DFT results

compound & symmetry & system & functional & remark & result \\
\hline
C & Fd-3m & Mo on C's site, charge 0, spin 1, about Td symmetry, nucleus: C with 4 C at 1.53 to 1.55 Å, 4.38 Å from the atom with the most spin, mean of 12 alike & HSE06 & - & carbon-13 contact hyperfine coupling 0.63 MHz; ¹³C anisotropic hyperfine parameter b (A∥ = a + 2b) 0.22 MHz; atomic spin population (Voronoi partitioning) 0.000 electrons \\
β-CSi & - & Ag-for-Si substitution, 3C polytype, charge -2, spin 1/2, about C3v symmetry, nucleus: C with 4 Si at 1.87 to 1.90 Å, 6.4 Å from the atom with the most spin, mean of 3 alike & r²SCAN on HSE06 geometries & in a test radical the isotropic part was over 25% off the all-electron value & carbon-13 contact hyperfine coupling 10.3 MHz; ¹³C anisotropic hyperfine parameter b (A∥ = a + 2b) 1.45 MHz \\